compound & symmetry & method & remark & ΔH_mix relative to CaAl2Te4 (Cccm) and CaGa2Te4 (Cccm) [meV atom⁻¹] \\
\hline
CaAlGaTe4 & Ama2 & PBEsol+D3 & doubtful: it includes the strain energy of another functional's geometry & 1.094 \\